Calculations on Ge substituting for Si in Co2FeSi (Fm-3m) (1 in 8) with r2SCAN meta-GGA yield an electronic DOS in a window of about ±0.4 eV centered on the Fermi energy of 0.305 states/eV per atom, a spin polarization P close to the Fermi level of -8.45 %, a total magnetization of the cell of 47.82 Bohr magnetons and a highest spin moment of any atom of 3.135 Bohr magnetons. With HISS, we obtain for the (010) surface of TbSeO3Cl (Pnma) (3.5 Å film) an electron affinity of 1.7 eV. With r2SCAN meta-GGA, we obtain for the (10-10) surface of hexagonal Zr2VCo3 (P63/mmc) (4.3 Å thick film) (remark: doubtful) an electronic DOS in a window of about ±0.2 eV centered on the Fermi energy of 1.114 states/eV per atom, a spin polarization P close to the Fermi level of -25.20 % and a highest spin moment of any atom of 1.674 Bohr magnetons. With r2SCAN meta-GGA, we obtain for tetragonal In2SSe2 (I41md) a lattice parameter a of 7.487 Å and a cell length c of 12.14 Å. With rev-vdW-DF2, we obtain for 4Hb-TaSe2 (P63/mmc) an electronic DOS in a window of about ±0.4 eV centered on the Fermi energy of 0.553 states/eV per atom. Calculations on a neutral Ba vacancy in Ba2Pd4GaSb3 (P-4m2) (30-atom cell, from the pure elements) with r2SCAN+SOC (remark: doubtful: it includes the strain energy of another functional's geometry) yield an E_f of 3.9 eV. Calculations on the point defect Sb(Sn) (site 1 of 2) in orthorhombic MgSnO2 (Pmm2) (1 of 6 replaced) with r2SCAN+rVV10 (remark: doubtful) yield an energy of substitution of 1.5 eV. With r2SCAN meta-GGA, we obtain for a (111) surface slab of K2VBr6 (approximately 12 Å thick, indexed in the ordered unit cell, with Rb on the outermost K sites) a spin polarization P close to the Fermi level of 99.94 % and a highest spin moment of any atom of 1.166 Bohr magnetons. Calculations on rhombohedral Zn3Al2O6 (R3m) with r2SCAN meta-GGA yield a computed widest band gap in the vicinity of the Fermi level of 2.235 eV and a computed gap between the highest occupied and lowest unoccupied levels of 2.235 eV. With MGGAC, we obtain for UPt4B (P6/mmm) an electronic DOS in a window of about ±0.4 eV centered on the Fermi energy of 0.629 states/eV per atom, a spin polarization P close to the Fermi level of 53.54 % and a highest spin moment of any atom of 2.604 Bohr magnetons. With HSE12s+SOC, we obtain for the (11-20) surface of LaPtPdIn (R3m) (4.6 Å film) a computed electronic band gap of 0.0 eV. With PET-OMAD-S (machine-learned potential), we obtain for the point defect Sb(Sc) in tetragonal ScZrN2 (P4/mmm) (1 of 8 replaced) an energy of substitution of 7.2 eV. With r2SCAN meta-GGA, we obtain for orthorhombic Y3CuPd3Ga4 (Imm2) a mass density of 7.475 g/cm3, a ⟨dNN⟩ of 2.660 Å, a lattice parameter a of 4.231 Å, a b-axis lattice constant of 14.14 Å, a cell length c of 6.894 Å and an average bond length from Pd to its 6 closest atoms of 2.680 Å. With BEEF-vdW, we obtain for Al substituting for In (next to 1 N) in In4NPAs2 (Pmm2) (1 in 16) (remark: doubtful: it includes the strain energy of another functional's geometry) an energy of substitution of -1.1 eV. Calculations on Al substituting for Si in Pd5SnSi (P4/mmm) (1 in 4) with PET-OMat-S (machine-learned potential) yield an energy of substitution of 0.2 eV. Calculations on the point defect Cu(Ag) (9-fold site) in hexagonal CaAg4Al6 (P-6m2) (1 of 12 replaced) with vdW-DF2 yield an electronic DOS in a window of about ±0.4 eV centered on the Fermi energy of 0.350 states/eV per atom.